Formula & Space group & Case & Functional & Remark & Result & measured \\
\hline
vertical PtS$_2$/MoSeS heterostructure of monolayers & - & - & HSE06 with r2SCAN's spin-orbit shift & - & computed bandgap of MoSeS 1.94 eV; computed bandgap of PtS$_2$ 2.62 eV & - \\
N2 Sn1 Ti5 & Cmmm & - & DFT-r2SCAN & - & formation enthalpy -1.17 eV per atom & - \\
AuI(001) covered by PbBrF(001), lattice match 2 & - & - & r2SCAN+rVV10 with HSE06 band edges & - & VBM of PbBrF relative to AuI -2.39 eV; CBM of PbBrF relative to AuI -1.23 eV & - \\
Im-3m Cr(110) on Fm-3m SrS(100), fit 2 & - & - & r2SCAN+rVV10 with HSE06 band edges & this method failed a lab check: a barrier's change between two metals on one substrate & electron barrier height 0.0718 eV; hole barrier height 3.34 eV & - \\
Fm-3m Ag(111) on P-3m1 MgCl2(0001) & - & - & r2SCAN+rVV10 & - & closest atomic contact across the interface 3.23 Å; interface dipole Δ 0.716 eV & - \\
film of CaS(100) on CaAgP(10-10) & - & - & r2SCAN+rVV10 & - & ideal work of separation 0.947 J/m2; closest atomic contact across the interface 2.78 Å; interface dipole Δ -1.08 eV & - \\
P42/mnm IrO2(101) on P21/c ZrO2(110) & - & - & r2SCAN+rVV10 with HSE06 band edges & this method failed a lab check: a barrier's change between two metals on one substrate & electron barrier height 2.56 eV; hole barrier height 2.64 eV & - \\
Re/InAs(110) interface & - & - & DFT-r2SCAN & - & interfacial energy per unit area (γ$_{int}$) 1.40 J/m2 & - \\
film of KMgF$_3$(110) on CeO$_2$(110) & - & - & r2SCAN+rVV10 & - & ideal work of separation 0.915 J/m2; closest atomic contact across the interface 2.39 Å; interface dipole Δ 1.98 eV & - \\
film of LaPd$_3$(110) on cubic CuI(110) & - & - & r2SCAN+rVV10 & - & closest atomic contact across the interface 2.46 Å; interface dipole Δ -1.94 eV & - \\
PbTe(100) covered by NaF(100), lattice match 2 & - & - & r2SCAN+rVV10 with HSE06 band edges & - & VBM of NaF relative to PbTe -4.23 eV; CBM of NaF relative to PbTe 4.23 eV & - \\
film of Pt$_3$Te$_4$(0001) on LiH(100) & - & - & r2SCAN+rVV10 & - & closest atomic contact across the interface 3.02 Å; interface dipole Δ 0.354 eV & - \\
Ta(110) deposited on cubic ZnS(110) & - & - & r2SCAN+rVV10 with HSE06 band edges & this method failed a lab check: a barrier's change between two metals on one substrate & electron barrier height 0.700 eV; hole barrier height 2.70 eV & Ta on ZnS: Schottky barrier for electrons = 1.1 eV (300 K, n-type, highest reported value) \\
film of LiF(100) on SrS(100) & - & - & r2SCAN+rVV10 & - & ideal work of separation 0.386 J/m2; closest atomic contact across the interface 2.50 Å; interface dipole Δ -0.568 eV & - \\
FeTi electrode on a-Al$_2$O$_3$ & - & - & DFT-r2SCAN & a learned potential made the glass & metal work function after separation from the dielectric 3.32 eV; work of separation with slabs frozen at the interface geometry 3.14 J/m2 & - \\
film of TaSi$_2$(10-10) on CdF$_2$(110) & - & - & r2SCAN+rVV10 & - & closest atomic contact across the interface 2.07 Å; interface dipole Δ -0.203 eV & - \\
tungsten hemiboride & I4/mcm & - & DFT-PBEsol & - & crystallographic density D$_x$ 17.27 g/cm^3; energy relative to competing phases -15 meV/atom; electronic density of states at the Fermi level N(E$_F$) 0.60 per eV per atom & density = 17.14 g/cm³ (γ, tetragonal) \\
Hf$_2$Si/Si(110) interface & - & - & DFT-r2SCAN & - & interfacial energy per unit area (γ$_{int}$) 1.07 J/m2 & - \\
SiGe (12.5% Ge)–SiGe (59.375% Ge) heterointerface on a (001) Si$_{0.75}$Ge$_{0.25}$ substrate & - & - & HSE06 + spin-orbit coupling & - & CBM of Si$_{0.40625}$Ge$_{0.59375}$ relative to Si$_{0.875}$Ge$_{0.125}$ 0.270 eV; VBM of Si$_{0.875}$Ge$_{0.125}$ relative to Si$_{0.40625}$Ge$_{0.59375}$ -0.433 eV; computed bandgap of Si$_{0.875}$Ge$_{0.125}$ 0.997 eV; computed bandgap of Si$_{0.40625}$Ge$_{0.59375}$ 0.834 eV & - \\
Hf1 N5 Sc5 & C2/m & - & DFT-r2SCAN & - & formation enthalpy -1.97 eV per atom & - \\
film of RuAl(100) on cubic GaN(100) & - & - & r2SCAN+rVV10 & this method failed a lab check: work of separation & ideal work of separation 5.16 J/m2 & - \\
GdNbO$_4$(110) covered by CaMoO$_4$(101), lattice match 2 & - & - & r2SCAN+rVV10 with HSE06 band edges & 4f levels left out & VBM of CaMoO$_4$ relative to GdNbO$_4$ -0.266 eV; CBM of CaMoO$_4$ relative to GdNbO$_4$ -0.633 eV & - \\
R-3 BaSnF6(10-10) on I41/a SrMoO4(001) & - & - & r2SCAN+rVV10 & - & ideal work of separation 0.621 J/m2; closest atomic contact across the interface 2.47 Å; interface dipole Δ 0.282 eV & - \\
film of TiO$_2$(112) [I4$_1$/amd] on Cu$_2$WS$_4$(001) & - & - & r2SCAN+rVV10 & - & ideal work of separation 0.296 J/m2; closest atomic contact across the interface 2.96 Å; interface dipole Δ 0.540 eV & - \\
NaErS$_2$(10-14) covered by KMgF$_3$(100) & - & - & r2SCAN+rVV10 with HSE06 band edges & 4f levels left out & VBM of KMgF$_3$ relative to NaErS$_2$ -4.57 eV; CBM of KMgF$_3$ relative to NaErS$_2$ 2.09 eV & - \\
film of TaMoN(001) on MgO(100) & - & - & r2SCAN+rVV10 & - & closest atomic contact across the interface 2.10 Å; interface dipole Δ 1.42 eV & - \\
C1 N2 Ta3 & P-62m & - & r2SCAN+rVV10 & - & formation enthalpy -1.07 eV per atom & - \\
film of Cu(100) on YAlO$_3$(001), lattice match 4 & - & - & r2SCAN+rVV10 & - & closest atomic contact across the interface 1.97 Å; interface dipole Δ 1.00 eV & - \\
Al1 Re6 Si5 Zr6 & P-62m & partner: Zn(0001) & r2SCAN+rVV10 & - & adhesion energy per unit area on Zn(0001) calculated with r2SCAN+rVV10 3.63 J/m2; adhesion-to-cohesion ratio for contact with zinc (0001) at the r²SCAN-rVV10 level 3.05 & - \\
film of NiAl(110) on CaBr$_2$(110) & - & - & r2SCAN+rVV10 & this method failed a lab check: work of separation & ideal work of separation 0.246 J/m2 & - \\
Ga$_2$AsP(100) [zincblende (110)] covered by CuGaSe$_2$(110) & - & - & r2SCAN+rVV10 with HSE06 band edges & - & VBM of CuGaSe$_2$ relative to Ga$_2$AsP -0.155 eV; CBM of CuGaSe$_2$ relative to Ga$_2$AsP -0.551 eV & - \\
Co2 O1 Ti4 & Fd-3m & - & DFT-r2SCAN & - & crystallographic density D$_x$ 6.11 g/cm^3; energy relative to competing phases 22 meV/atom; cohesive energy E$_c$ 5.50 eV per atom; electronic density of states at the Fermi level N(E$_F$) 0.73 per eV per atom & - \\